TiS/GaN (0001̄) interface / r²SCAN / interfacial energy: -0.05 J m-2